Computed values

first transition state for In–As bond cleavage in In(OH)$_{2}$(H$_{2}$O)-AsH$_{2}$ (InAs cluster model) by HF in water, no further explicit waters, etchant at 1 mol/L, a path on which the metal first binds the new group; at this point: 2 H transfers | ωB97M-V/SMD//B3LYP-D4 | In-As Wiberg bond order (bond to the leaving group): 0.76 | intrinsic atomic orbital charge on the central In: 1.45 e | intrinsic atomic orbital charge on the leaving As: 0.16 e